Computed values

According to r2SCAN+rVV10, the reaction [C4H9S]* + Hf(NEtMe)4 → NEtMe* + [C4H9S]Hf(NEtMe)3 (Hf(NEtMe)4 = tetrakis(ethylmethylamido)hafnium) at a full inhibitor layer of butanethiol (bound by BuSH → C4H9S* + ½ H2; 6.1 per nm²) on bare W(110) surface (A = 1.48 nm² per cell) (remark: not checked against measurements; an inhibitor lifts off the surface, over an unknown barrier; from a constrained structure, not a true saddle) has an E_TS − E(separated reactants) of 8.95 eV and a transition-state energy relative to the adsorbed state of 9.54 eV.
At the r2SCAN+rVV10 level, the reaction N-H* + HfCp(NMe2)3 → N-Hf(NMe2)3* + CpH (HfCp(NMe2)3 = (cyclopentadienyl)tris(dimethylamido)hafnium) on α-cristobalite SiO2(101) slab terminated with NH2 at 4.9 groups/nm² (A = 1.63 nm² per cell) (remark: the slab has a lower form; the surface is metastable, as it has a lower form) shows a d_TS(H–C) of the bond formed in the reaction of 1.26 Å, a d_TS(Hf–N) of the bond formed in the reaction of 2.25 Å, a N–H separation at the saddle point for the bond that breaks of 1.55 Å and a lower limit of the transition-state imaginary frequency of 581 cm^-1.
According to r2SCAN+rVV10, the reaction Hf(OtBu)4 → Hf(OtBu)3* + OtBu* (Hf(OtBu)4 = tetrakis(tert-butoxo)hafnium) on adsorbate-free amorphous HfO2 (A = 1.19 nm² per cell) (remark: this method missed its lab check on barriers; crowded by its periodic images; one patch of a glass that a learned potential made) has a transition-state energy relative to the adsorbed state of 0.47 eV and an E_TS − E(separated reactants) of -3.25 eV.
At the transition-state theory on rev-vdW-DF2//r2SCAN+rVV10 level, the reaction [C2H6N]* + Ru(EtCp)(NC4H4) → EtCp* + [C2H6N]Ru(NC4H4) (Ru(EtCp)(NC4H4) = (ethylcyclopentadienyl)(pyrrolyl)ruthenium) at a full inhibitor layer of bis(dimethylamino)dimethylsilane (bound by SiMe2(NMe2)2 → SiC4H12N* + C2H6N*; 1.1 per nm²) on TiN(100) (clean surface) (1.78 nm² slab cell, gas phase at 10 Pa) (remark: not checked against measurements; from a constrained structure, not a true saddle; its electronic state is in doubt; the final products' energy is unknown; with estimated vibrations) shows a log10 of the site-normalized net reaction rate in s⁻¹ at 150 °C, with competing channels neglected of -40.5, a log10 of the site-normalized net reaction rate in s⁻¹ at 250 °C, with competing channels neglected of -33.0 and a log10 of the site-normalized net reaction rate in s⁻¹ at 350 °C, with competing channels neglected of -27.8.
According to transition-state theory on r2SCAN+rVV10, TaCl5 adsorbed on a full inhibitor layer of (dimethylamino)trimethylsilane (bound by SiMe3(NMe2) → SiC5H14N* + ½ H2; 1.9 per nm²), less one molecule per cell, on bare Ru(0001) surface (1.57 nm² slab cell, gas phase at 10 Pa) (remark: not checked against measurements; with estimated vibrations) has a log10(θ) at adsorption-desorption equilibrium for the intact molecule, 400 °C, reactions ignored of 0.0.
According to rev-vdW-DF2//r2SCAN+rVV10, the reaction Si(NCO)4 → Si(NCO)3* + NCO* at a full inhibitor layer of butanethiol (bound by BuSH → C4H9S* + ½ H2; 6.1 per nm²), less one molecule per cell, on bare Cu(111) surface (A = 1.48 nm² per cell) (remark: not checked against measurements; a higher saddle may lie on the way; from a constrained structure, not a true saddle) has an E_TS − E(separated reactants) of 2.39 eV, a transition-state energy relative to the adsorbed state of 2.99 eV and a transition-state energy difference between the inhibited and uninhibited surfaces (inhibited − uninhibited, each at its best site) of 1.80 eV.